First-principles data

Q: What does r2SCAN give for AcRhPO (P4/nmm)?
A: The real part of the dielectric function at 633 nm is 11 and the Im(ε) at 633 nm is 5.0.

Q: What does r2SCAN give for Sr2Pt3 (Cmce)?
A: The ħω_p (intraband, unscreened) is 3.27 eV, the smallest principal Drude plasma energy ħω_p is 2.15 eV, the solar-weighted absorptance of an optically thick sample is 52 %, the luminous transmittance of a 10 nm thick film is 33 %, the hyperbolic bandwidth is 0.00 eV and the interband ε_2 averaged over 800–2500 nm is 21.

Task: estimate the r2SCAN+rVV10 result for the 119Sn Mössbauer spectrum of YCuSnTe3 (P21/m).
Answer: Sn Mössbauer isomer shift with respect to CaSnO3 or SnO2 3.76 mm/s, QS(Sn) 0.40 mm/s, electric field gradient (EFG) V_zz at tin nuclei -4.31 ×10²¹ V/m² and EFG asymmetry parameter η at the Sn site 0.82

Q: What does r2SCAN+U give for MgMnO2 (Pmmn)?
A: The m_e* is 0.35 m_e.

Task: estimate the r2SCAN result for KTiIO6 (P312).
Answer: magnitude of C_Q(Ti) 12.7 MHz, max. NQR freq. (Ti) 2.73 MHz, electric field gradient (EFG) V_zz at iodine nuclei 0.46 ×10²¹ V/m², EFG asymmetry parameter η at the I site 0.00, magnitude of C_Q(I) 7.57 MHz and max. NQR freq. (I) 2.27 MHz

Task: estimate the r2SCAN result for Ca2Te2O7 (Cm).
Answer: electric field gradient (EFG) V_zz at calcium nuclei -3.08 ×10²¹ V/m², EFG asymmetry parameter η at the Ca site 0.43, magnitude of C_Q(Ca) 3.04 MHz and max. NQR freq. (Ca) 0.639 MHz

Task: estimate the r2SCAN result for YPdIn4 (Cmcm).
Answer: yttrium 4d density of states at the Fermi energy per eV per yttrium atom 0.48, palladium 4d density of states at the Fermi energy per eV per palladium atom 0.11, indium 5s density of states at the Fermi energy per eV per indium atom 0.048 and indium 5p density of states at the Fermi energy per eV per indium atom 0.18

Task: estimate the HSE06 result for CsTbCdSe3 (Cmcm) (remark: 4f levels left out).
Answer: calculated min. direct gap 3.10 eV
As measured, CsTbCdSe3 (Cmcm) has a band gap of 2.6 eV (single crystal, (001) face).

Q: What does r2SCAN give for RbLiNd2Mo4O16 (C2/c)?
A: The ⟨q_Bader⟩(Rb) is 0.91 e, the ⟨q_Bader⟩(Li) is 0.92 e, the ⟨q_Bader⟩(Nd) is 2.32 e, the ⟨q_Bader⟩(Mo) is 2.75 e and the ⟨q_Bader⟩(O) is -1.09 e.

Q: What does HSE06 give for HgNp2Cl6 (C2/m)?
A: The calculated bandgap is 3.48 eV.

Q: What does r2SCAN+rVV10 give for NaCuPuTe3 (Cmcm)?
A: The energy above the ground-state hull is 35 meV per atom, the cohesive energy of the solid is 3.65 eV per atom and the D_calc is 6.82 g/cm3.

Task: estimate the r2SCAN result for Rb2(SH)Br (P21/m).
Answer: E_g (r2SCAN, no SOC) 3.96 eV

Q: What does r2SCAN give for Sc4Pd2AgGa (R-3m)?
A: The real part of the dielectric function at 633 nm is -2.1 and the Im(ε) at 633 nm is 7.5.

Task: estimate the r2SCAN result for LaPdAlSi2 (I-4m2).
Answer: electric field gradient (EFG) V_zz at lanthanum nuclei 2.22 ×10²¹ V/m², EFG asymmetry parameter η at the La site 0.00, magnitude of C_Q(La) 11.1 MHz, max. NQR freq. (La) 2.37 MHz, electric field gradient (EFG) V_zz at palladium nuclei -2.61 ×10²¹ V/m² and EFG asymmetry parameter η at the Pd site 0.00

Q: What does r2SCAN+rVV10 give for La4SnBi2Se (P2/m)?
A: The electric field gradient (EFG) V_zz at tin nuclei is -2.15 ×10²¹ V/m², the EFG asymmetry parameter η at the Sn site is 0.19, the electric field gradient (EFG) V_zz at selenium nuclei is 2.14 ×10²¹ V/m² and the EFG asymmetry parameter η at the Se site is 0.78.

Q: What does r2SCAN+U+rVV10 give for K4CrBr6 (C2/c)?
A: The magnetic moment is 0.36 μB/atom.